* the aqueous equilibrium [Co(H2O)6]²⁺ + CH5N ⇌ [Co(CH5N)(H2O)5]²⁺ + H2O, ligand, in any protonation state: methylamine: r²SCAN-D4/SMD//B3LYP-D4 with no outer waters (remark: the same calculation in ωB97M-V/SMD missed its lab check; the method's mean absolute error on like measurements is 8.8 log units) binding constant expressed as log10 K at 25 °C 3.7
* substitution of Br⁻ for H$_2$O in [Cu(H$_2$O)$_4$]⁺ to form [CuBr(H$_2$O)$_3$] in aqueous solution: PBE0-D3(BJ)/SMD//B3LYP-D4 with no outer waters (remark: the same calculation in ωB97M-V/SMD missed its lab check; the method's mean absolute error on like measurements is 8.8 log units) binding constant expressed as log10 K at 25 °C 10.6
* substitution of Cl⁻ for H$_2$O in [InCl$_2$(H$_2$O)$_4$]⁺ to form [InCl$_3$(H$_2$O)$_3$] in aqueous solution: ωB97M-V/SMD//B3LYP-D4 with 12 explicit outer waters plus a DLPNO-CCSD(T) correction found without them (remark: the same calculation in ωB97M-V/SMD missed its lab check; the method's mean absolute error on like measurements is 2.3 log units) binding constant expressed as log10 K at 25 °C -3.2
* aqueous equilibrium [Cu(H2O)6]²⁺ + P2O7⁴⁻ ⇌ [Cu(P2O7)(H2O)3]²⁻ + 3 H2O, ligand, in any protonation state: pyrophosphate: PBE0-D3(BJ)/SMD//B3LYP-D4 with 12 explicit outer waters (remark: the same calculation in ωB97M-V/SMD missed its lab check; the method's mean absolute error on like measurements is 2.2 log units) binding constant expressed as log10 K at 25 °C 17.4